* intermetallic La2Ir4AlSn3 (P-4m2), neutral antisite Al on the Ir sublattice (Al_{Ir}) (site 3 of 3), 30-atom cell, from the pure elements: PBEsol formation energy 0.6 eV
* natisite-type Na2TiGeO5, neutral antisite Ti on the Ge sublattice (Ti_{Ge}), 36-atom cell, from the pure elements: r²SCAN+rVV10 formation energy -4.1 eV
* W2SSeTe2 (P3m1), neutral Se vacancy, 24-atom cell, from the pure elements: rev-vdW-DF2 formation energy 3.3 eV
* Zr2Ti2GeSi (P4mm), neutral Ar interstitial, 24-atom cell, from the pure elements: optB86b-vdW (remark: doubtful: it includes the strain energy of another functional's geometry) formation energy 6.9 eV
* intermetallic TiCr2Mn (F-43m), neutral antisite Cr on the Ti sublattice (Cr_{Ti}), 32-atom cell, from the pure elements: PBEsol formation energy 0.3 eV
* cesium rubidium iron fluoride Cs2RbFeF6 (Fm-3m), neutral interstitial Li (Li_{i}), 30-atom cell, from the pure elements: r²SCAN+rVV10 (remark: doubtful: it includes the strain energy of another functional's geometry) formation energy -1.1 eV
* Ti4InSbN2 (P-6m2), neutral In vacancy, 32-atom cell, from the pure elements: HSE06 (remark: doubtful: it includes the strain energy of another functional's geometry) formation energy 2.2 eV
* indium gallium aluminum phosphide InGaAlP3 (P21), neutral Ga vacancy defect (Vac_{Ga}), 24-atom cell, from the pure elements: r²SCAN formation energy 4.8 eV
* ferroelectric α-K2ZnBr4 (P21), neutral Br vacancy defect (Vac_{Br}) (site 4 of 4), 28-atom cell, from the pure elements: PET-OMat-S (machine-learned potential) formation energy 3.3 eV
* intermetallic Sr2MgPt4Ga3 (P-4m2), neutral antisite Pt on the Ga sublattice (Pt_{Ga}) (8-fold site), 40-atom cell, from the pure elements: rMS-RPBEl (remark: doubtful: it includes the strain energy of another functional's geometry) formation energy 0.5 eV
* strontium nickel copper silicide SrNiCuSi (P-6m2), neutral interstitial O (O_{i}), 32-atom cell, from the pure elements: PBEsol formation energy -3.8 eV
* MgPt2Ga (P4/mmm), neutral Pt vacancy, 32-atom cell, from the pure elements: PET-OMat-S (machine-learned potential) formation energy 1.5 eV